AlGa2ScO6 (space group R3), -2.25% biaxial strain in the (0001) plane, other dimensions held | MACE-MPA-0 (machine-learned potential) | strain energy per atom 17.19 meV/atom | mean in-plane stress σ∥ (positive = tensile) -12.77 GPa
PdFeMn2 (space group P4/mmm) | PBEsol | formation energy from the elements 0.1 eV/atom
silver plumbite (space group C2/c) | vdW-DF-cx (remark: doubtful: it relaxed to a cell whose proportions differ from the given one's by over 8%) | direction-averaged hole mass mh (harmonic mean) 1.202 m_e
Ta2NbZrSi4 (space group Pmmm) | PBEsol | density ρ 8.588 g/cm³ | average nearest-neighbor distance 2.602 Å | unit cell dimension a 3.609 Å | lattice parameter b 4.664 Å | lattice parameter c 7.563 Å | mean distance between the Ta site and its first-shell neighbors 2.797 Å